trigonal CdMgSe2 (P3m1) by DFT (PBEsol) → elastic tensor component C33 75.72 GPa, elastic tensor component C44 12.63 GPa, Poisson's ratio (Voigt–Reuss–Hill average) 0.368, polycrystalline P-wave velocity 3.916 km/s, transverse acoustic velocity vT in polycrystalline form 1.791 km/s, elastic Debye temperature θD 199.8 K
tetragonal CdGaInTe4 (I-4) by DFT (PBEsol) → elastic tensor component C33 42.90 GPa, elastic tensor component C44 21.60 GPa, Γ-point frequency of the computational cell's topmost phonon branch 211.0 cm⁻¹, E_mix (ref. CdIn2Te4 and CdGa2Te4, both I-4) -3.549 meV/atom, Poisson's ratio (Voigt–Reuss–Hill average) 0.264, polycrystalline P-wave velocity 2.958 km/s
trigonal AlBPSb (P3m1), +1.6% strain applied along the [0001] axis by DFT (PBEsol) → elastic tensor component C33 208.8 GPa, elastic tensor component C44 41.75 GPa, total energy per atom referenced to zero strain 3.216 meV/atom, stress along the uniaxial loading direction (positive for tension) 3.327 GPa, Poisson's ratio (Voigt–Reuss–Hill average) 0.221, polycrystalline P-wave velocity 6.350 km/s
rhombohedral NaInO2 (sodium indate) (R-3m), -0.75% strain applied along the [0001] axis by DFT (PBEsol) → elastic tensor component C33 148.2 GPa, elastic tensor component C44 46.61 GPa, total energy per atom referenced to zero strain 0.373 meV/atom, stress along the uniaxial loading direction (positive for tension) -1.002 GPa, Poisson's ratio (Voigt–Reuss–Hill average) 0.254, polycrystalline P-wave velocity 5.647 km/s